- Sn3Si5 [Pm]: r2SCAN average electron effective mass 0.20 m_e
- monoclinic Al2B3N3P2 [Cm], at 10 GPa: PBE (remark: doubtful) average electron effective mass 0.48 m_e